DFT results

Compound  Symmetry  Case  Functional  Remark  Surface energy γ [J/m2]
ordered In0.6Al0.4Sb  R3m, No. 160  (11-20) facet, 4.5 Å thick layer  WC  doubtful: it includes the strain energy of another functional's geometry  0.4
CaHfO3  R-3, No. 148  (11-20) facet, 5.5 Å thick layer  PBEsol  -  1.2